## Ni5 Ti1 (Cmmm, orthorhombic)
r2SCAN meta-GGA results
volume per atom: 11.1 Å³/atom

## ZrTa3Si3GeTe4 (Cm)
r2SCAN+D3(BJ) results
average distance d_avg from Si to the 8 nearest atoms: 2.597 Å
average distance d_avg from Ge to the 8 nearest atoms: 2.612 Å